Calculations on Pb9Cd3Se4S2Te6 (C2/m) with PET-OMAD-S (machine-learned potential) yield a bulk modulus B_0 of 47 GPa.